Au₂CaIn₂ (P2₁/m, no. 11); r²SCAN; electronic density of states N(EF) with SO coupling 0.29 per eV per atom
AmCoFrSe₃ (Cmcm, no. 63); r2SCAN+rVV10; electronic density of states N(EF) with SO coupling 0.52 per eV per atom
PtSn₄ (P4/nbm, no. 125); r²SCAN; electronic density of states N(EF) with SO coupling 0.44 per eV per atom
In₄IrSr (Pmma, no. 51); r²SCAN; electronic density of states N(EF) with SO coupling 0.24 per eV per atom